We ran GGA-PBEsol on SrCaSe4 (space group C2/m) and found that its a-axis lattice constant is 7.724 Å, its lattice parameter b is 5.591 Å, its unit-cell edge length c is 7.638 Å, its crystallographic density D$_{x}$ is 4.472 g cm⁻³ and its average nearest-neighbor distance is 2.774 Å.
When L11 PtCu is calculated with HSE, the average DOS within approximately ±0.2 eV of the Fermi level is 0.270 states/eV per atom and the Fermi-surface average of v$_{F}$ is 11.23 10⁵ m/s.
We ran N12 on Na2SnBrI3 (space group I4mm) (at 1.5 GPa) and found that its electron effective mass is 0.14 m_e.
We ran HSE on GaAlPAs (space group Pmm2, no. 25) ((100) in-plane biaxial strain of +0.75%) and found that its computed direct band gap is 2.163 eV.